When CaMg7Si8As16 (P1) is calculated with DFT-HSE06, the theoretical band gap with SOC is 2.06 eV.

We ran DFT-HSE06 on Na7AgSi8O8N8 (P1) and found that its theoretical band gap with SOC is 4.54 eV.

When GeSi17C18 (Cm) is calculated with HSE06+D3, the theoretical band gap with SOC is 3.20 eV, the crystal density is 3.49 g/cm3 and the ΔE vs. competing phases is 20 meV atom⁻¹.

When Cu16Mg7PtSi8Se24S8 (Cm) is calculated with r2SCANh, the theoretical band gap with SOC is 0.75 eV, the crystal density is 4.65 g/cm3 and the ΔE vs. competing phases is 31 meV atom⁻¹.

We ran r2SCANh on BiRhHf16Ti6O48 (Cmmm) and found that its theoretical band gap with SOC is 1.93 eV, its crystal density is 8.18 g/cm3 and its ΔE vs. competing phases is 71 meV atom⁻¹.

We ran DFT-HSE06 on Li4Ba6Mg2NF17 (Cmmm) and found that its theoretical band gap with SOC is 2.96 eV.

We ran r2SCANh on Y7Al16NbN24 (Pm) and found that its theoretical band gap with SOC is 1.33 eV, its crystal density is 4.19 g/cm3 and its ΔE vs. competing phases is 140 meV atom⁻¹.

When Mg6Cd2InSe9 (P1) is calculated with HSEsol, the theoretical band gap with SOC is 0.96 eV, the crystal density is 4.12 g/cm3 and the ΔE vs. competing phases is 74 meV atom⁻¹.